{"formula": "ScRuGe (scandium ruthenium germanide)", "sg": "P6̄2m", "xc": "r2SCAN+rVV10", "net magnetic moment μ [μB per atom]": 0.0}
{"formula": "Bi₆WO₁₂ (bismuth tungsten oxide)", "sg": "R3̄", "xc": "r2SCAN+rVV10", "net magnetic moment μ [μB per atom]": 0.0}
{"formula": "Ca₂PdSi (calcium palladium silicide)", "sg": "P2₁/m", "xc": "revTPSS", "net magnetic moment μ [μB per atom]": 0.0}
{"formula": "hexagonal yttrium oxysulphide", "sg": "P3̄m1", "xc": "r²SCAN", "net magnetic moment μ [μB per atom]": 0.0}
{"formula": "BaSrYSbO₆", "sg": "F4̄3m", "xc": "r²SCAN", "net magnetic moment μ [μB per atom]": 0.0}
{"formula": "Fe₆CoSi (iron cobalt silicide)", "sg": "R3̄m", "xc": "r²SCAN", "net magnetic moment μ [μB per atom]": 2.1}
{"formula": "Ca₃Ni₇C₂ (calcium nickel carbide)", "sg": "R3̄m", "xc": "r²SCAN", "net magnetic moment μ [μB per atom]": 0.0}
{"formula": "Pd₃Bi₂S₂ (palladium bismuth sulfide)", "sg": "I2₁3", "xc": "r²SCAN", "net magnetic moment μ [μB per atom]": 0.0}
{"formula": "NiAsO₃", "sg": "P1", "xc": "HSE", "net magnetic moment μ [μB per atom]": 0.0}
{"formula": "Li2HfTeO6", "sg": "R3", "xc": "r²SCAN", "net magnetic moment μ [μB per atom]": 0.0}
{"formula": "Ti₃SnC₂ MAX phase", "xc": "r²SCAN", "net magnetic moment μ [μB per atom]": 0.0}
{"formula": "γ-iron disilicide", "xc": "r²SCAN", "net magnetic moment μ [μB per atom]": 0.0}
{"formula": "vacancy-ordered double perovskite Cs2WCl6", "sg": "Fm-3m", "xc": "r²SCAN", "remark": "the magnetic order is undecided", "net magnetic moment μ [μB per atom]": 0.0}
{"formula": "ordered Mg₀.₅Zn₀.₅S", "sg": "P4̄m2", "xc": "r2SCAN+rVV10", "net magnetic moment μ [μB per atom]": 0.0}
{"formula": "YZr₃N₄ (yttrium zirconium nitride)", "sg": "Pm3̄m", "xc": "r²SCAN", "net magnetic moment μ [μB per atom]": 0.0}
{"formula": "quartz-type boron phosphate", "xc": "r2SCAN+rVV10", "net magnetic moment μ [μB per atom]": 0.0}